r2SCAN+U run on WSi₂O₆ in C2/c finished: D_calc = 5.02 g/cc, E_compound − E_competing phases = 84 meV per atom
r2SCAN+rVV10 run on KAu₈Ga₁₄ in I4/mmm, (105) surface plane finished: specific surface energy = 0.96 J/m2
r2SCAN+rVV10 run on Li₂CuBN₂ in P4₂/mnm finished: volume per atom = 9.6 A^3/atom
r2SCAN+rVV10 run on RuO2 in I4/m finished: largest atomic magnetic moment = 0.78 μ_B, μ_0M_s = 0.00 T, absolute value of the spin polarization at E_F = 0.00 %, energy gain of the FM state over the most stable alternative spin configuration = -57 meV per magnetic atom